crystal & symmetry & case & method & remark & result \\
\hline
NH$_{4}$BPO$_{4}$F & #198 & (210) surface plane, terminated by half a layer of F over HB$_{2}$O & DFT-r2SCAN & - & position of filled surface states above the valence band edge 0.84 eV; depth of empty surface states below the conduction band minimum 0.17 eV; tensile surface stress τ averaged over in-plane directions 0.6 N/m \\
C$_{10}$H$_{8}$CoN$_{8}$O$_{2}$ & #2 & (100) surface plane, terminated by half a layer of O$_{2}$H$_{2}$ over half a layer of H, CNH$_{2}$ (out of C$_{2}$N$_{2}$H$_{2}$), half a layer of C, H, CN (out of C$_{2}$N$_{2}$H$_{2}$), half a layer of H, H, half a layer of O$_{2}$H$_{2}$ and N & r²SCAN+rVV10 & - & position of filled surface states above the valence band edge 0.18 eV; tensile surface stress τ averaged over in-plane directions -0.1 N/m \\
orthorhombic LiNO3·3H2O & Cmcm & (112) face, terminated by O (out of NO3H), with H, NO2H (out of NO3H) and H beneath & r²SCAN+rVV10 & - & position of filled surface states above the valence band edge 0.25 eV; tensile surface stress τ averaged over in-plane directions 0.2 N/m \\
inverse spinel nickel gallium oxide & #74 & (110) surface plane, terminated by half a layer of Ga over NiGaO$_{4}$ & r²SCAN+U & - & position of filled surface states above the valence band edge 0.27 eV; tensile surface stress τ averaged over in-plane directions -0.1 N/m \\
Ag2In2Te3S & C2 & (001) surface, ending in half a plane of Te over Ag & r²SCAN+rVV10 & - & position of filled surface states above the valence band edge 0.11 eV; tensile surface stress τ averaged over in-plane directions 0.1 N/m \\
KTl$_{2}$MoF$_{6}$ & #225 & (110) surface plane, terminated by 2 F over KTl$_{2}$MoF$_{2}$ & r²SCAN+U & - & position of filled surface states above the valence band edge 0.15 eV; tensile surface stress τ averaged over in-plane directions 0.5 N/m \\
sodium tetrahydroxidozincate (Na$_{2}$Zn(OH)$_{4}$) & #14 & (010) surface plane, terminated by H over O, OH$_{2}$, Na and OH & DFT-r2SCAN & - & position of filled surface states above the valence band edge 0.37 eV; tensile surface stress τ averaged over in-plane directions -0.2 N/m \\
barium nickel tungstate (Ba$_{2}$NiWO$_{6}$) & #225 & (111) surface plane, terminated by half a layer of Ni over BaO$_{3}$ & r²SCAN+U & - & position of filled surface states above the valence band edge 0.28 eV; depth of empty surface states below the conduction band minimum 0.97 eV; tensile surface stress τ averaged over in-plane directions -0.8 N/m \\
terbium pyrosilicate (Tb$_{2}$Si$_{2}$O$_{7}$) & #2 & (001) surface plane, terminated by O over O, O and Si & DFT-r2SCAN & 4f levels left out & position of filled surface states above the valence band edge 0.41 eV; tensile surface stress τ averaged over in-plane directions -0.1 N/m \\
tetragonal HfNbO4(100) & I4_1md & O termination above HfNbO2 & DFT-r2SCAN & - & position of filled surface states above the valence band edge 0.12 eV; tensile surface stress τ averaged over in-plane directions 1.5 N/m \\
FeIn(BO$_{3}$)$_{2}$ & #148 & (01-12) surface plane, terminated by half a layer of O over half a layer of B$_{2}$O$_{2}$, half a layer of O and FeIn & r²SCAN+U & - & position of filled surface states above the valence band edge 0.15 eV; tensile surface stress τ averaged over in-plane directions 1.2 N/m \\
MgScRhO$_{4}$ & #74 & (110) surface plane, terminated by half a layer of Mg over 2 O & DFT-r2SCAN & - & position of filled surface states above the valence band edge 0.15 eV; depth of empty surface states below the conduction band minimum 0.37 eV; tensile surface stress τ averaged over in-plane directions 0.3 N/m \\
lutetium orthoaluminate (LuAlO$_{3}$) & #74 & (121) surface plane, terminated by 2 O over O & DFT-r2SCAN & - & position of filled surface states above the valence band edge 0.39 eV; depth of empty surface states below the conduction band minimum 0.31 eV; tensile surface stress τ averaged over in-plane directions 2.6 N/m \\
lanthanum(III) molybdate (La$_{2}$Mo$_{3}$O$_{12}$) & #15 & (110) surface plane, terminated by O over half a layer of O, MoO, half a layer of O and O & DFT-r2SCAN & - & position of filled surface states above the valence band edge 0.16 eV; tensile surface stress τ averaged over in-plane directions 0.5 N/m \\
CuBSeS & #24 & (012) surface plane, terminated by S over Cu$_{2}$B$_{2}$Se$_{2}$ & DFT-r2SCAN & - & position of filled surface states above the valence band edge 0.27 eV; depth of empty surface states below the conduction band minimum 0.69 eV; tensile surface stress τ averaged over in-plane directions 0.4 N/m \\
Na$_{2}$MgCl$_{4}$ & #55 & (111) surface plane, terminated by 2 Cl over Na & DFT-r2SCAN & - & position of filled surface states above the valence band edge 0.30 eV; tensile surface stress τ averaged over in-plane directions 0.1 N/m \\
BaAgSeF & #129 & (100) surface plane, terminated by BaAgSeF over BaAgSeF & DFT-r2SCAN & - & position of filled surface states above the valence band edge 0.31 eV; tensile surface stress τ averaged over in-plane directions -0.2 N/m \\
FeSO4 & Pnma & (110) surface, ending in O over O & r²SCAN+U & - & position of filled surface states above the valence band edge 0.13 eV; depth of empty surface states below the conduction band minimum 0.45 eV; tensile surface stress τ averaged over in-plane directions 0.9 N/m \\
zinkosite (zinc(II) sulfate) & - & (011) surface plane, terminated by half a layer of ZnO$_{2}$ over O & DFT-r2SCAN & - & position of filled surface states above the valence band edge 0.34 eV; tensile surface stress τ averaged over in-plane directions -0.4 N/m \\
MgAl$_{4}$O$_{7}$ & #15 & (001) surface plane, terminated by O over 2 O & DFT-r2SCAN & - & position of filled surface states above the valence band edge 1.32 eV; tensile surface stress τ averaged over in-plane directions 2.2 N/m \\
CuC$_{4}$N$_{2}$H$_{4}$Cl$_{2}$ & #12 & (001) surface plane, terminated by Cl over 2 H & r²SCAN+rVV10 & - & position of filled surface states above the valence band edge 0.29 eV; tensile surface stress τ averaged over in-plane directions 0.1 N/m \\
trivanadium heptaoxide (V$_{3}$O$_{7}$) & #15 & (100) surface plane, terminated by O over O and VO & r²SCAN+U & - & position of filled surface states above the valence band edge 0.32 eV; tensile surface stress τ averaged over in-plane directions 2.2 N/m \\
Ga(SO$_{4}$)F & #15 & (001) surface plane, terminated by half a layer of Ga over O & DFT-r2SCAN & - & position of filled surface states above the valence band edge 0.61 eV; tensile surface stress τ averaged over in-plane directions -0.8 N/m \\
NaAgF$_{4}$ & #140 & (112) surface plane, terminated by F over 2 F & DFT-r2SCAN & - & position of filled surface states above the valence band edge 0.28 eV; tensile surface stress τ averaged over in-plane directions 0.0 N/m \\